LDA run on Ni5Si (Pmmn) finished: density of electronic states g(E) within roughly 0.4 eV on either side of the Fermi level = 1.276 states/eV per atom, maximum local spin moment = 0.000 μ_B
PBEsol run on Ni7Pd (Fm-3m) (remark: doubtful: the average over energy may be far from the value at the Fermi level itself, and can even change the other way) finished: near-EF spin polarization = -63.56 %
HSE06 run on AuPtW (P4/nmm), (001)-oriented surface, t_film = 12.3 Å (remark: doubtful: it includes the strain energy of another functional's geometry) finished: E_surf = 0.74 J/m²
SevenNet-0 (machine-learned potential) run on RuAl3 (P42/mnm) finished: atomic volume = 17.4 Å³ per atom
HSE06 run on TlLi2Cl3, (010)-oriented film, approximately 8 Å thick, indexed in the ordered unit cell, with Rb on the outermost Tl sites finished: ionization potential (IP) = 6.57 eV
PBEsol run on hexagonal VCsCl3 (P63/mmc), (11-20)-oriented surface, t_film = 7.2 Å (remark: not the ground state) finished: E_surf = 0.17 J/m²
LDA run on Y3Ag2Si4 (C2/m), (010) surface, 6.3 Å film (remark: doubtful: it includes the strain energy of another functional's geometry) finished: E_surf = 1.52 J/m²
r²SCAN+D3(BJ) run on TaZrHfTeSe5 (Cm) finished: atomic volume = 25.2 Å³ per atom
LDA run on Mo2C (R-3m), (11-20) surface, 7.4 Å film finished: density of electronic states g(E) within roughly 0.2 eV on either side of the Fermi level = 0.850 states/eV per atom
HSE06 run on CdIn4Sb4S (R3m), (11-20) surface, 6.8 Å film finished: theoretical direct gap Eg,dir = 1.123 eV
HSE06+D3(BJ) run on Ga4In2Te5Se (Cm), 2D sheet, 1-layer-thick film finished: effective mass of electrons = 0.24 m_0
HSE06 run on NbTi3Zr3N7 (Cm), C dopant on a N site (CN) (site 1 of 7), 1 in every 21 substituted finished: substitution energy = 1.31 eV
r2SCAN run on Pb2O3 (Pnma), (001)-oriented surface, t_film = 5.9 Å finished: electron affinity (EA) = 3.88 eV
optB88-vdW run on NbTi2C2N (I4mm), (100)-oriented surface, t_film = 9.2 Å finished: density of electronic states g(E) within roughly 0.2 eV on either side of the Fermi level = 0.405 states/eV per atom
PBEsol run on B11 AgTi, vanadium dopant on a Ti site, 1 in every 16 substituted finished: substitution energy = 0.68 eV
r2SCAN run on SnAg6Sb (P4/mmm), Cd dopant on a Sn site (CdSn), 1 in every 4 substituted finished: unit-cell parameter a = 4.215 Å, c lattice constant = 8.541 Å, avg. dopant–NN distance (12 neighbors) = 2.956 Å, volume change per atom = -0.762 %
r²SCAN+SOC run on AlZnRhIr (F-43m), (110)-oriented surface, t_film = 10.5 Å finished: density of electronic states g(E) within roughly 0.2 eV on either side of the Fermi level = 0.378 states/eV per atom
r2SCAN run on Hf6Fe5Ni (C2/m), Zn substituting for Fe (site 2 of 3), 1 in 10 finished: near-EF spin polarization = 5.93 %, maximum local spin moment = 1.290 μ_B
r²SCAN+rVV10 run on FeWO4Cl (P4/nmm), sheet, 2 layers (remark: not the ground state) finished: cleavage energy = 0.56 J/m²
r²SCAN+D3(BJ)+SOC run on Ga2ScYN4 (P2/m), neutral F interstitial defect (F_i), vs. pure elements, 32 atoms/cell finished: formation enthalpy = -0.47 eV
GFN1-xTB (tight binding) run on GeSi4C (Imm2), neutral vacant C site (VC), 30 atoms/cell finished: density of electronic states g(E) within roughly 0.4 eV on either side of the Fermi level = 0.224 states/eV per atom
SCAN+rVV10 run on SnCa3Se4 (P4/mmm), (110)-oriented surface, t_film = 8.8 Å finished: ionization potential (IP) = 4.11 eV
PBEsol run on NiPd3Fe4 (C2/m), (010)-oriented surface, t_film = 6.8 Å finished: density of electronic states g(E) within roughly 0.2 eV on either side of the Fermi level = 0.947 states/eV per atom, maximum local spin moment = 3.123 μ_B
rev-vdW-DF2 run on BiCu4Ag (F-43m), Pt dopant on an Ag site (PtAg), 1 in every 4 substituted (remark: doubtful) finished: substitution energy = -0.04 eV
SOGGA11 run on B3 AlP finished: bulk modulus B = 89 GPa; vs observed: bulk modulus 95 GPa
SevenNet-0 (machine-learned potential) run on FeScGe (I4/mmm) (remark: doubtful: it relaxed to a cell whose proportions differ from the given one's by over 8%; without LO-TO splitting) finished: maximum zone-center phonon frequency (no LO-TO splitting) = 236 cm⁻¹
N12 run on Zn2In2O5 (R3m), (11-20) surface, 6.9 Å film finished: electron affinity (EA) = 4.48 eV
SevenNet-0 (machine-learned potential) run on PbAgCs2Cl6 (Fm-3m) finished: polycrystalline longitudinal sound velocity = 2.673 km/s, transverse sound velocity vt of the polycrystalline aggregate = 1.185 km/s, ΘD (elastic) = 124.6 K
BEEF-vdW run on As4Se3SBr4 (Cm) finished: atomic volume = 29.6 Å³ per atom
r²SCAN+rVV10 run on Co3MoSi5 (P3m1), (11-20)-oriented surface, t_film = 5.7 Å finished: E_surf = 2.43 J/m²
HSEsol run on NiCsI3 (P63/mmc), (10-10)-oriented surface, t_film = 20.5 Å (remark: not the ground state) finished: ionization potential (IP) = 5.52 eV
SevenNet-l3i5 (machine-learned potential) run on Mg3Cd3STe5 (P3m1), neutral Te vacancy (site 3 of 5), 48-atom cell, from the pure elements finished: formation enthalpy = 3.23 eV